Computed values

formula; space group; system; method; ΔE_sub [eV]
CuSi2P3; Cc; Se-on-P substitution (site 2 of 3), substitution level 1/18; DFT (PBEsol); 0.8
NbMoSn2S8 (niobium molybdenum tin sulfide); Pmm2; Ti-on-Sn substitution (site 2 of 2), substitution level 1/4; rVV10; -2.8